First-principles data

## pyrochlore Cd₂Ru₂O₇
r²SCAN results
volume: 11.8 Å³/atom

## orthorhombic Cs₂VS₃ (#63)
r²SCAN+rVV10 results
site moments (V): 1.00 μB

## triclinic K₂SnSe₃ (#2)
r²SCAN+rVV10 results
energy above hull: 8 meV/atom
cohesive energy: 3.28 eV/atom
density: 3.69 g/cm³
formation energy with spin-orbit coupling: -1.043 eV/atom
lab value: density 3.53 g/cm³ (triclinic, single crystal, calculated from X-ray cell)

## monoclinic Al₉Si₂O₁₆(BO₃) (#8)
r²SCAN results
electronic permittivity: 2.68
ionic permittivity: 4.01
refractive index: 1.64
birefringence: 0.025
reflectance below the gap: 0.058
electronic polarisability: 28.0 Å³ per formula unit